C14H10Co2O10 (P-1) | r²SCAN+rVV10 | distance between the nearest hydrogen and carbon atoms: 1.09 Å | distance between the nearest carbon and oxygen atoms: 1.14 Å | closest C–C contact distance: 1.35 Å | distance between the nearest cobalt and carbon atoms: 1.74 Å
Ca2MgIn (Fm-3m) | DFT-r2SCAN | distance between the nearest calcium and indium atoms: 3.35 Å | distance between the nearest calcium and magnesium atoms: 3.35 Å
Sc8CoSn2 (Immm) | DFT-r2SCAN | distance between the nearest scandium and cobalt atoms: 2.50 Å | distance between the nearest scandium and tin atoms: 3.10 Å
Ba2Au3In4Bi (P-4m2) | DFT-r2SCAN | distance between the nearest gold and indium atoms: 2.73 Å | distance between the nearest indium and bismuth atoms: 2.97 Å | distance between the nearest barium and indium atoms: 3.68 Å
CaMnRuAs2 (I-4m2) | DFT-r2SCAN | distance between the nearest manganese and arsenic atoms: 2.46 Å | distance between the nearest ruthenium and arsenic atoms: 2.46 Å | distance between the nearest calcium and arsenic atoms: 3.18 Å
Y6PoO12 (R-3) | DFT-r2SCAN | distance between the nearest polonium and oxygen atoms: 2.05 Å | distance between the nearest yttrium and oxygen atoms: 2.20 Å
CsPbTbCl6 (P312) | r²SCAN+rVV10 | distance between the nearest terbium and chlorine atoms: 2.66 Å | distance between the nearest lead and chlorine atoms: 2.88 Å | distance between the nearest cesium and chlorine atoms: 3.43 Å
LaRh2SnAs (P4/nmm) | DFT-r2SCAN | distance between the nearest rhodium and arsenic atoms: 2.47 Å | distance between the nearest rhodium and tin atoms: 2.63 Å | distance between the nearest lanthanum and arsenic atoms: 3.23 Å